reaction Rh(EtCp)(chd)* → Rh(EtCp)* + chd* on Rh(111) precovered with 7.6 O per nm², 1.57 nm² cell, chd: 1,3-cyclohexadiene by harmonic transition-state theory on r2SCAN+rVV10//rev-vdW-DF2 (remark: the same calculation in rev-vdW-DF2 missed its lab check on clean surfaces' barriers; the energy of spin polarization is rev-vdW-DF2's; the layer rearranges into a lower form than its reference; includes a transfer of charge that depends on the cell, and is probably overstated; the layer has a lower arrangement that the search missed; counts from the reactant's rearranged layer; the top may be too high, as its layer is in a higher form than the reactant's; the search may have missed a lower arrangement of the layer; DFT didn't follow the whole path; the slab's lower magnetic state isn't used; may be too fast, as any rise to the separated fragments isn't counted) => log10 of the forward rate constant in s⁻¹ (200 °C) 3.9, log10 of the forward rate constant in s⁻¹ (300 °C) 5.4, log10 of the forward rate constant in s⁻¹ (400 °C) 6.4